Computed values

Q: What does RPBE give for diffusion of the pair of substitutional Mo and a vacancy on Al sites along the Σ3 (112)[1-10] symmetric tilt grain boundary in CsCl-type IrAl (remark: not checked against measurements; not relaxed in its magnetic state)?
A: The E_segr vs the same defect in bulk IrAl (<0 = bound) is -0.62 eV.